Simulation summary

F-terminated α-Al₂O₃(0001) (10.2 F/nm²), reaction Al(acnac)2* + F* + Hacnac(g) → Al(acnac)3* + HF(g) (acnac = 4-iminopent-2-en-2-olate) at a top Al atom (originally bonded to 3 F and 3 O), rebuilt surface geometry, in-plane cell area 1.37 nm² by r2SCAN+rVV10 (remark: not checked against measurements; a state may be metastable; crowded by its periodic images; the surface has many rebuilt forms, and lower ones may exist) => ligand uptake energy (negative = exothermic) 0.15 eV
fluorinated monoclinic HfO2(-111), with 18.3 F per nm², reaction HfBr* + F* + HBr(g) → HfBr2* + HF(g) at a top Hf atom (originally bonded to 6 F; already out on the surface, 6.3 Å from its lattice site), in a rebuilt form of the surface, 1.31 nm² cell by RPBE//r2SCAN+rVV10 (remark: not checked against measurements; the surface has many rebuilt forms, and lower ones may exist; the surface is metastable, as it has a lower form) => ligand uptake energy (negative = exothermic) 0.40 eV
GaF₃(01-12) carrying one additional GaF₃ formula unit, reaction Ga(NMe2)* + F* + HNMe2(g) → Ga(NMe2)2* + HF(g) at the added Ga atom (originally bonded to 6 F), periodic surface cell, 2.01 nm² in area by HSE06-D3(BJ)//r2SCAN+rVV10 (remark: not checked against measurements; a state may be metastable) => ligand uptake energy (negative = exothermic) -0.31 eV
(01-12) face of α-AlF₃ after addition of one AlF₃ formula unit, reaction Al* + F* + iPrOH(g) → Al(OiPr)* + HF(g) at the added Al atom (originally bonded to 5 F), periodic surface cell, 1.92 nm² in area by ωB97M-V//r2SCAN+rVV10 (remark: not checked against measurements) => ligand uptake energy (negative = exothermic) -0.22 eV